DFT results

SrBe2N2 (P-3m1) by r2SCAN meta-GGA => elastic shear modulus 112 GPa, Young's modulus (Y) 266 GPa
ThRh3B (Pm-3m), (100) surface by r²SCAN+rVV10 => surface formation energy 2.3 J/m2
Li2GeF6 (lithium hexafluorogermanate) (P-31m) by r²SCAN+rVV10 => ΔH_f -3.0 eV per atom
Ca(OH)Cl (P63mc) by HSE06 hybrid DFT => calculated bandgap energy 7.0 eV
Pd2Ag4Au3 (C2/m), (001) surface by RPBE => oxygen adsorption energy calculated with the RPBE functional 2.46 eV, ΔE_ads(OOH) at the RPBE level 4.33 eV, E_ads(O) − E_ads(OOH) (RPBE) -1.87 eV
Ca2Al6O11 (P4_2/mnm) by DD-r²SCANH => calculated bandgap energy 8.3 eV
TlScF6 (R-3) by r²SCAN+rVV10 => mass per unit volume 5.28 g/cc, energy above the convex hull of competing phases 41 meV atom⁻¹, cohesion energy 4.62 eV per atom
Pr2FeCoSi6 (Cm) by r2SCAN meta-GGA (remark: 4f levels left out) => calculated bandgap energy 0.0 eV